## AgScS2 [I-42d]
PET-MAD-S 1.6 (machine-learned potential) results
bulk modulus: 56 GPa

## BAl4Sb5 [Cm]
PET-OMat-S+D3(BJ) (machine-learned potential) results
bulk modulus: 60 GPa

## MgZnSe2 [R-3m]
LDA results
bulk modulus: 78 GPa

## Cd3Pt4Ga [I4/mmm]
PET-OMAD-S (machine-learned potential) results
bulk modulus: 163 GPa